Task: estimate the SevenNet-l3i5 (machine-learned potential) result for orthorhombic ordered PtGe₀.₅Si₀.₅ [Pmn2₁, no. 31] ((010) biaxial strain, ε = +1%).
Answer: volume 16.3 Å³ per atom

Q: What does BLYP give for tetragonal TlPbI₂Br [P4/mmm, no. 123]?
A: The volume is 52.2 Å³ per atom.

Task: estimate the DFT-PBE result for SrCaSn2O6 [P4/mmm].
Answer: volume 13.6 Å³ per atom

Task: estimate the PET-OMat-S (machine-learned potential) result for trigonal HfTa₅C₆ [P-3m1, no. 164] (uniaxial strain ∥ [0001]: +1.2%).
Answer: volume 11.5 Å³ per atom

Q: What does DFT-PBEsol give for orthorhombic LaTiCoAu [Amm2, no. 38]?
A: The volume is 19.1 Å³ per atom.

Q: What does DFT-PBEsol give for orthorhombic Hf₂ZrTiO₈ [Pmm2, no. 25] (at p = 4.5 GPa)?
A: The volume is 10.4 Å³ per atom.

Task: estimate the PET-MAD-S 1.6 (machine-learned potential) result for Nb2CN [P4/nmm] (+4.5% uniaxial strain along [001]).
Answer: volume 11.4 Å³ per atom

Task: estimate the SevenNet-l3i5 (machine-learned potential) result for rhombohedral MgScAlO₄ [R3m, no. 160] (uniaxial strain ∥ [11-20]: +0.8%).
Answer: volume 11.1 Å³ per atom